Computed values

With SevenNet-l3i5 (machine-learned potential), we obtain for a neutral O vacancy defect (site 1 of 4) in Y₂TaNbO₈ (C2, #5) (24-atom supercell, referenced to the pure elements) a defect formation enthalpy ΔHf of 6.12 eV. Calculations on a neutral Al-on-Pt antisite in Mo₆PtAl (Pm-3, #200) (32-atom supercell, referenced to the pure elements) with PET-MAD-S 1.6 (machine-learned potential) yield a defect formation enthalpy ΔHf of -0.07 eV. Calculations on a neutral Se-on-Ge antisite in rhombohedral GeSe (R3m, #160) (32-atom host supercell, Ge-rich regime) with DFT-PBE (remark: doubtful: it includes the strain energy of another functional's geometry) yield a defect formation enthalpy ΔHf of 1.96 eV. With DFT-PBE, we obtain for a neutral Li interstitial in GeSi₉ (Cm, #8) (30-atom host supercell, Si-rich regime) (remark: doubtful: it includes the strain energy of another functional's geometry) a defect formation enthalpy ΔHf of 0.34 eV. Calculations on a neutral Al vacancy defect in Cu₂GaAlSe₄ (I-4, #82) (40-atom supercell, referenced to the pure elements) with PET-MAD-S 1.6 (machine-learned potential) yield a defect formation enthalpy ΔHf of 3.18 eV. Calculations on a neutral Si vacancy defect in Pt₂Si (I4/mmm, #139) (24-atom host supercell, Pt-rich regime) with PET-OMat-S (machine-learned potential) yield a defect formation enthalpy ΔHf of 0.11 eV. Calculations on a neutral Sc-on-Bi antisite in ScBiO₂S (P-6m2, #187) (30-atom supercell, referenced to the pure elements) with LAK (remark: doubtful: it includes the strain energy of another functional's geometry) yield a defect formation enthalpy ΔHf of -6.11 eV. With MACE-MPA-0 (machine-learned potential), we obtain for a neutral Se vacancy defect (site 3 of 4) in TiSnSe₄ (P3m1, #156) (24-atom supercell, referenced to the pure elements) (remark: doubtful: it includes the strain energy of another functional's geometry) a defect formation enthalpy ΔHf of 1.11 eV. Calculations on a neutral Bi vacancy defect (site 2 of 4) in Bi₂Se (P-3m1, #164) (36-atom host supercell, Se-rich regime) with revTPSS (remark: doubtful: it includes the strain energy of another functional's geometry) yield a defect formation enthalpy ΔHf of 1.22 eV. With DFT-r2SCAN, we obtain for a neutral Al vacancy defect in BaAl₂ (Fd-3m, #227) (24-atom host supercell, Al-rich regime) a defect formation enthalpy ΔHf of 0.94 eV. With PBEsol+D3, we obtain for a neutral Al-on-Sb antisite (next to 1 Al and 3 Ga) in Ga2AlPSb2 (P3m1) (24-atom cell, from the pure elements) (remark: doubtful: it includes the strain energy of another functional's geometry) a defect formation enthalpy ΔHf of 1.76 eV. Calculations on a neutral La vacancy defect in LaGaO₃ (Imma, #74) (30-atom supercell, referenced to the pure elements) with DFT-PBEsol yield a defect formation enthalpy ΔHf of 12.77 eV. Calculations on a neutral Nb vacancy defect in NbWS₂Te₂ (P-6m2, #187) (24-atom supercell, referenced to the pure elements) with SevenNet-0 (machine-learned potential) (remark: doubtful: it includes the strain energy of another functional's geometry) yield a defect formation enthalpy ΔHf of 1.50 eV. Calculations on a neutral Si-on-Ge antisite in SnGe2SiO8 (C2/m) (36-atom cell, from the pure elements) with SCAN (remark: doubtful: it includes the strain energy of another functional's geometry) yield a defect formation enthalpy ΔHf of -2.82 eV. With SevenNet-0 (machine-learned potential), we obtain for a neutral Al-on-Fe antisite in Fe₂AlB₂ (Cmmm, #65) (25-atom supercell, referenced to the pure elements) a defect formation enthalpy ΔHf of 0.85 eV. With SCAN, we obtain for a neutral K vacancy defect in ThCr2Si2-type KNi₂Se₂ (25-atom supercell, referenced to the pure elements) (remark: doubtful: it includes the strain energy of another functional's geometry) a defect formation enthalpy ΔHf of 1.91 eV.